Calculations on NaMg4Os2H13 in P63/mmc, hexagonal with r²SCAN yield a formation energy of -0.4 eV/atom.

Calculations on PrCoGe3 in I4mm, tetragonal with r²SCAN yield a resistivity times mean free path along worst axis of 22.0 ×10⁻¹⁶ Ω m².

With r²SCAN, we obtain for W2Co3Si in P63/mmc, hexagonal an interband ε2 (3 eV) of 22 and an interband ε2 (5 eV) of 10.

With r²SCAN, we obtain for YIn2Ga in P4/mmm, tetragonal a unscreened plasma energy of free electrons of 6.48 eV, a least unscreened plasma energy over polarisations of 6.06 eV, a lowest plasmon of 12.70 eV, a plasmonic quality −ε1/ε2 at 633 nm of 0.44, a sunlight absorbed by an opaque piece of 29 % and a daylight through a 10 nm film of 15 %.

Calculations on ordered Zr0.5Ti0.5Nb in P4mm, tetragonal with r²SCAN yield a volume of 19 Å³/atom.

Calculations on Y2Ir2Sn in Immm, orthorhombic with r²SCAN yield a formation energy of -0.9 eV/atom.

Calculations on Na2Be2Si3O9 in Pnma with r²SCAN yield an electron effective mass of 0.52 m_e.

Calculations on BaTiO3 in C2/c with r²SCAN with spin–orbit coupling yield a r2SCAN gap with the coupling of 4.59 eV. As measured, BaTiO3 (tetragonal, P4mm) has a band gap of 3.3 eV.

Calculations on Au2InBi in Pmmn, orthorhombic with r²SCAN yield a colour CIELAB (L*) of 90, a colour CIELAB (a*) of -1, a colour CIELAB (b*) of 4 and a colour CIELAB (C*) of 5.

With r²SCAN+U, we obtain for YbFe4Cm3O12 in Pm, monoclinic a sizes of spin moments (with spin-orbit coupling, Yb) of 0.80 μB, a sizes of spin moments (with spin-orbit coupling, Fe) of 3.92 μB, a sizes of spin moments (with spin-orbit coupling, Cm) of 6.17 μB and a net spin moment (with spin-orbit coupling) of 5.93 μB per formula unit.

Calculations on Fe2ScSnO6 in P1, triclinic with r²SCAN+U yield a theoretical band gap of 1.2 eV.

With HSE, we obtain for K3Pu2TiS6 in C2/m, monoclinic a theoretical least direct gap of 1.95 eV.

Calculations on RbGdNiO3 in Cmcm, orthorhombic with r²SCAN+U shifted to the HSE06 gap yield a refractive index at long wavelengths of 1.84, an electronic permittivity of 3.40, a refractive index at 589 nm of 1.89, a birefringence at long wavelengths of 0.137, a birefringence at 589 nm of 0.161 and a Abbe number of 27.

With r²SCAN, we obtain for Ti4CoSn in P4/mcc, tetragonal a log moment slope with log volume of 2.80 and a hydrostatic bulk modulus of 122 GPa.

With r²SCAN, we obtain for Y2Co2SiC in Immm, orthorhombic (remark: metallic, and in good metals electrons carry most of the heat) a bulk over shear modulus of 2.43, a longitudinal sound speed of 5.86 km/s, a transverse sound speed of 3.02 km/s, a mean sound speed of 3.38 km/s, a Debye temperature of 396 K and a minimum lattice thermal conductivity of 1.0 W/(m K).

Calculations on Sc3CSe2 in Immm, orthorhombic with r²SCAN yield an interband ε2 (3 eV) of 8.9 and an interband ε2 (5 eV) of 7.2.